Computed values

According to hybrid DFT (HSE06), Sr5Cu2F12 [P4/mmm] has a calculated lowest direct bandgap of 3.58 eV.
According to hybrid DFT (HSE06), PbReO4Cl [Pmn2_1] has a calculated lowest direct bandgap of 4.48 eV.
According to hybrid DFT (HSE06), Mg5TeO6(TeO3)2 [P3] has a calculated lowest direct bandgap of 5.03 eV.
According to PBE0, NaTl2InF6 [R3] has a calculated lowest direct bandgap of 6.14 eV, a theoretical density of 5.86 g/cc and a formation energy with respect to competing phases of 46 meV atom⁻¹.
According to hybrid DFT (HSE06), Ge2TeSe [P6_3mc] has a calculated lowest direct bandgap of 0.97 eV.
At the hybrid DFT (HSE06) level, AgSbKr2Cl6 [Fm-3m] shows a calculated lowest direct bandgap of 1.17 eV.
According to hybrid DFT (HSE06), Rb2O2 [Cmce] has a calculated lowest direct bandgap of 3.65 eV.
At the hybrid DFT (HSE06) level, YAuO2 [P6_3/mmc] shows a calculated lowest direct bandgap of 3.64 eV, a theoretical density of 8.02 g/cc and a formation energy with respect to competing phases of 30 meV atom⁻¹.
According to hybrid DFT (HSE06), Cs3AgTeSe [R3c] has a calculated lowest direct bandgap of 2.69 eV.
According to hybrid DFT (HSE06), Cs2Se3 [Cmc21] has a calculated lowest direct bandgap of 1.73 eV.
At the hybrid DFT (HSE06) level, CuAl2Cl7 [C2] shows a calculated lowest direct bandgap of 4.75 eV.
According to hybrid DFT (HSE06), B5PS4 [P3m1] has a calculated lowest direct bandgap of 3.54 eV, a theoretical density of 2.37 g/cc and a formation energy with respect to competing phases of 43 meV atom⁻¹.
According to HSEsol, Si2P2S [Cc] has a calculated lowest direct bandgap of 2.21 eV and a theoretical density of 2.57 g/cc.
At the hybrid DFT (HSE06) level, Na4GeO4 [P-1] shows a calculated lowest direct bandgap of 4.75 eV.
According to hybrid DFT (HSE06), CsTaB2O6 [Cc] has a calculated lowest direct bandgap of 5.13 eV.
According to DFT (r2SCAN), Ba2Fe2O3S2 [R-3c] has a calculated lowest direct bandgap of 2.32 eV.